Calculations on SrBaRhO4 (I4mm) with SCAN yield a calculated band-gap energy of 0.00 eV.
With HSE06@PBE, we obtain for ordered BaHf₀.₅Zr₀.₅O₃ (#123) a calculated band-gap energy of 5.20 eV.
With DFT (PBE), we obtain for ordered Ba₀.₅Sr₀.₅ZrO₃ (#123) ((001)-plane biaxial strain: +2.4%) a calculated band-gap energy of 3.00 eV.
With r2SCAN+rVV10, we obtain for Si₄TaTi₂Zr (#6) a calculated band-gap energy of 0.00 eV.
Calculations on Ba₃HfO₉Sn₂ (#123) (uniaxial strain ε = -1% along [110]) with HSE06@PBE yield a calculated band-gap energy of 3.30 eV.
With HSE06@PBE, we obtain for tantalum(V) oxide (Ta₂O₅) (#12) (uniaxial strain ε = -1.6% along [010]) a calculated band-gap energy of 5.04 eV. In the lab, unstrained Ta2O5 (phase not stated) shows a band gap of 4.2 eV (300 K).
With PBE0, we obtain for SiSn (Pmma) a calculated band-gap energy of 0.20 eV.
With GW (G0W0 from PBE), we obtain for fluorite cadmium(II) fluoride (#225) a calculated band-gap energy of 5.77 eV. In the lab, it shows a band gap of 8.0 eV (approximate).
With HSE06@PBE, we obtain for ordered HfSnS₃.₅Se₀.₅ (#8) (under biaxial strain of +2% in the (001) plane, other dimensions fixed) a calculated band-gap energy of 0.97 eV.
Calculations on CFe₂Li₂S (#99) with DFT (PBEsol) yield a calculated band-gap energy of 0.00 eV.
Calculations on AgSTeY (#25) with PBE0@PBE yield a calculated band-gap energy of 1.62 eV.
Calculations on SbBAs2 (P-3m1) with hybrid DFT (HSE06) yield a calculated band-gap energy of 0.00 eV.